Computed values

a-InGaZnO4, 13 non-hydroxyl O atoms (those within 4 Å of the defect) at interstitial H (charge +1; as a hydroxyl; nearest metals In at 2.4 Å, Zn at 2.5 Å, Zn at 2.6 Å, In at 2.6 Å and Ga at 2.7 Å)
functional: DFT (r2SCAN)
remark: not checked against measurements; a learned potential made the glass; without the cell's charged background, about 0.2 eV higher per unit of positive charge
mean initial-state O 1s binding-energy shift (relative to the same atoms without the defect): 0.14 eV